DFT results

r2SCAN meta-GGA run on V₂Mn₄Al₃ intermetallic [P3̄m1] finished: crystallographic density D_x = 5.34 g cm⁻³, formation energy ΔE_cp relative to the most competing phases = 15 meV/atom, E_coh = 4.00 eV atom⁻¹, density of states at the Fermi level = 0.44 per eV per atom
r2SCAN meta-GGA run on calcium nickel phosphide (Ca₅Ni₉P₇) [P6̄] finished: bulk elastic modulus = 78 GPa
r2SCAN-L run on OsAl intermetallic [Pm3̄m] finished: calculated VBM–CBM gap = 0.00 eV; vs measured: band gap 0 eV (a metal, no gap)
r2SCAN meta-GGA run on hafnium aluminum carbide (Hf₂Al₃C₄) [P6₃/mmc] finished: elongation of the equilibrium crystal shape = 1, flatness of the crystal's equilibrium form = 1.21, Wulff-averaged surface energy = 2.10 J/m2, formation energy E_f of 5 nm NPs = -0.409 eV atom⁻¹